DFT results

r²SCAN+D3(BJ) predicts that monoclinic ordered Hf$_{0.5}$Zr$_{0.5}$S$_{1.5}$Te$_{0.5}$ (Cm, #8) has a shortest distance from S to its first shell of neighbours of 2.517 Å and a longest distance from S to its first shell of neighbours of 2.581 Å.
r2SCAN predicts that monoclinic Cu$_{2}$GeS$_{3}$ has a shortest distance from S to its first shell of neighbours of 2.211 Å and a longest distance from S to its first shell of neighbours of 2.352 Å.
r2SCAN gives monoclinic ordered Cd$_{0.5}$Hg$_{0.5}$S (C2, #5) (remark: doubtful: two programs disagree under PBEsol) a shortest distance from S to its first shell of neighbours of 2.410 Å.
r²SCAN+D3(BJ) predicts that monoclinic BiInS$_{6}$Sb$_{2}$ (Cm, #8) has a shortest distance from S to its first shell of neighbours of 2.486 Å and a longest distance from S to its first shell of neighbours of 3.152 Å.
r2SCAN gives monoclinic ordered ZnS$_{0.25}$Se$_{0.75}$ (Cm, #8) a shortest distance from S to its first shell of neighbours of 2.338 Å and a longest distance from S to its first shell of neighbours of 2.371 Å.
HSE06 predicts that tetragonal Cd$_{2}$GaLiS$_{4}$ (I-42m, #121) (+3% biaxial strain parallel to (001), zero out-of-plane strain) (remark: doubtful: two programs disagree under PBEsol) has a shortest distance from S to its first shell of neighbours of 2.315 Å.
HSE06+D3 predicts that HfS3 (P21/m) has a shortest distance from S to its first shell of neighbours of 2.056 Å and a longest distance from S to its first shell of neighbours of 2.696 Å.
r2SCAN predicts that Pb6S5 (C2/m) has a shortest distance from S to its first shell of neighbours of 2.939 Å and a longest distance from S to its first shell of neighbours of 3.000 Å.